Simulation summary

Ni2PdWGe2 (space group #99) by MACE-MPA-0 (machine-learned potential) => lowest zone-center optical phonon frequency (negative if imaginary) 79.59 cm^-1
Y3Ga2PbGe (space group Cm) by GGA-PBEsol => lowest zone-center optical phonon frequency (negative if imaginary) 44.79 cm^-1
HfBe2 (space group #191), +1.5% uniaxial strain along [11-20] by LDA => mean density of states in a window of roughly ±0.2 eV centred on EF 0.565 states/eV per atom, Fermi velocity averaged over the Fermi surface 4.668 10⁵ m/s
HgLi2GeS2Se2 (space group #42), -1% biaxial strain in the (001) plane by LDA (remark: doubtful) => directionally averaged hole effective mass (harmonic mean) 0.998 mₑ
HfAgScS4 (space group #74), -2% uniaxial strain along [010] by GGA-PBEsol => volume per atom 21 A^3/atom
VNbSc2O8 (space group #119) by GGA-PBEsol => volume per atom 12 A^3/atom
Cu2PtIr3 (space group #99) by r²SCAN => volume per atom 14 A^3/atom
Al2Ga2AsSb3 (space group #42) by r²SCAN => unit cell dimension a 8.543 Å, lattice parameter b 8.546 Å, lattice parameter c 12.06 Å, mass density 4.779 g cm⁻³, mean distance to the closest neighbouring atom 2.551 Å
Ag2TlRbTe2 (space group #164) by TASK => effective mass of electrons 0.13 mₑ
TaMo (space group Fd-3m), on the lattice of WMo by PBEsol+SOC => mean density of states in a window of roughly ±0.2 eV centred on EF 0.631 states/eV per atom
Al3Rh2Ru (space group #123) by MACE-MPA-0 (machine-learned potential) => C44 121.4 GPa, Poisson's ratio (Hill) 0.243, vL (polycrystal) 6.824 km s⁻¹, transverse sound velocity vt of the polycrystalline aggregate 3.976 km s⁻¹, Debye temperature from elastic constants 550.8 K
Co5Cr (space group #65) by MACE-MPA-0 (machine-learned potential) (remark: without LO-TO splitting) => maximum zone-center phonon frequency (no LO-TO splitting) 226 cm^-1
Sc6Ni2Ga3Sn (space group I4mm) by r²SCAN => mass density 5.394 g cm⁻³, mean distance to the closest neighbouring atom 2.819 Å, unit cell dimension a 4.502 Å, lattice parameter c 21.72 Å, mean bond length between the Ni site and its 8 nearest neighbours 2.729 Å
CS2 (space group Pbcn) by HSE06+D3 (remark: doubtful) => effective mass of electrons 1.52 mₑ
MnCu4Hg5 (space group P4/mmm) by PET-OMat-S (machine-learned potential) => formation energy per atom 0.2 eV atom⁻¹
Al5CoTi2 (space group #123), at 4.5 GPa by r²SCAN => net magnetic moment μ 0.2 Bohr magnetons per atom